Calculated properties

* Hf2ScN in P63/mmc, +3% biaxial strain in the (10-10) plane: r2SCAN meta-GGA calculated E_gap 0.00 eV
* CuAsN₂ in No. 5: WC calculated E_gap 0.00 eV
* GeSc₄Se₇ in No. 164: rev-vdW-DF2 calculated E_gap 0.89 eV
* D019 GaFe₃, spins up-up-down: HSE06 hybrid DFT calculated E_gap 0.00 eV
* VWZr₂S₈ in No. 25: rev-vdW-DF2 calculated E_gap 0.00 eV
* Ru₂Ge₃ in No. 167: HSE06 hybrid DFT calculated E_gap 0.91 eV [experimental value: Ru2Ge3 (high-temperature, P-4c2): band gap 0.34 eV (thermal gap)]
* Ni₂Ir₂GeSi in No. 99: HSE06 hybrid DFT calculated E_gap 0.00 eV
* CdLa₂BaS₅ in No. 140: HSE06 hybrid DFT calculated E_gap 2.06 eV
* double perovskite PtZnLa₂O₆: HSE06 hybrid DFT calculated E_gap 3.38 eV
* AsSe (arsenic monoselenide) in No. 14, +2% uniaxial strain along [010]: SCAN0 calculated E_gap 2.63 eV [experimental value: unstrained AsSe (amorphous): optical gap 2.0 eV (approximate)]
* Hg₄PbMg₂S₇ in No. 160: HSE06 hybrid DFT calculated E_gap 1.15 eV
* Co4CN in Fdd2: GGA-PBEsol calculated E_gap 0.00 eV